Q: What does r²SCAN+rVV10 give for (Sr,W)-codoped HfO2 in the non-polar Pbcn phase, with Sr on 3.12% and W on 3.12% of cation sites (fully relaxed, single Hf30SrWO64 SQS)?
A: The mean net Bader charge of Sr is 1.61 e, the mean net Bader charge of Hf is 2.73 e, the mean net Bader charge of W is 3.17 e and the mean net Bader charge of O is -1.36 e.